DFT results

DFT (r2SCAN) run on La4NiPd3 (space group Pmm2) finished: colour parameter L* = 76, CIELAB a* = 0.00, yellowness (b*) = 6, CIELAB chroma = 6